Q: What does DFT-r2SCAN give for V2MnIr (F-43m)?
A: The orbital-resolved DOS at EF for V 3d (eV⁻¹ per V atom) is 0.076, the orbital-resolved DOS at EF for Mn 3d (eV⁻¹ per Mn atom) is 0.051 and the orbital-resolved DOS at EF for Ir 5d (eV⁻¹ per Ir atom) is 0.022.

Task: estimate the DFT-r2SCAN result for Cu2ScGaO4 (P-3m1, trigonal).
Answer: number of 3d electrons per copper atom in filled states 9.6, occupied Cu 3d band centre relative to the VBM -1.39 eV, number of 3d electrons per scandium atom in filled states 1.2, occupied Sc 3d band centre relative to the VBM -4.61 eV, number of 4s electrons per gallium atom in filled states 0.6 and occupied Ga 4s band centre relative to the VBM -7.48 eV

Task: estimate the r2SCAN+rVV10 result for C14H12Fe2N2O6 (P2_1/c, monoclinic).
Answer: me* (DOS) 9.3 mₑ, conduction-band effective DOS at 300 K 7.1e+20 cm⁻³, energy of the next conduction band above the lowest one 0.00 eV, mh* 24 mₑ, mh* (DOS) 12 mₑ and effective valence band density of states (300 K) 1e+21 cm⁻³

Task: estimate the r2SCAN+rVV10 shifted to the HSE06 gap result for C19H12ClN3O (P-1, triclinic).
Answer: RI at 589 nm (24° from the c axis) 1.58, principal refractive index at 589 nm (23° from b) 2.26 and real part of the refractive index at 589 nm with the electric field 36° off the a axis 2.50

Task: estimate the DFT-r2SCAN result for La2NiRh2Si3 (Amm2).
Answer: volume-normalized absorption cross section of a small nanosphere in water (400–700 nm) 17 μm²/μm³ and volume-normalized absorption cross section of a small nanosphere in water (700–1350 nm) 6.3 μm²/μm³

Q: What does DFT-r2SCAN give for V12Ga3Si (Pmmm, orthorhombic)?
A: The number of 3d electrons per vanadium atom in filled states is 4.0, the occupied V 3d band centre relative to EF is -1.51 eV, the number of 4s electrons per gallium atom in filled states is 1.2, the occupied Ga 4s band centre relative to EF is -7.29 eV, the number of 4p electrons per gallium atom in filled states is 2.8 and the occupied Ga 4p band centre relative to EF is -2.83 eV.

Q: What does r2SCAN+U give for K2Ni2TeO6 (C2/m)?
A: The largest sphere-integrated spin magnetic moment is 1.70 μB.

Q: What does DFT-r2SCAN give for Cs2CeF6 (P-3m1, trigonal)?
A: The splitting of the top two valence bands is 0.00 eV.